Calculated properties

compound	case	theory	remark	d_min(C–Rh), adsorbate C to surface Rh [Å]	length of the C–H bond in the adsorbed state [Å]
CH adsorbed on Rh(111) precovered with 7.9 O per nm²	1.01 nm² cell	rev-vdW-DF2	the layer rearranges into a higher form than its reference, and a lower one may exist; the search may have missed a lower arrangement of the layer	1.96	1.10